We ran MACE-MPA-0 (machine-learned potential) on tetragonal HfZr₂Se₆ (I4/mmm) and found that its frequency of the lowest Γ-point optical mode (negative values denote imaginary frequencies) is 31.02 cm-1.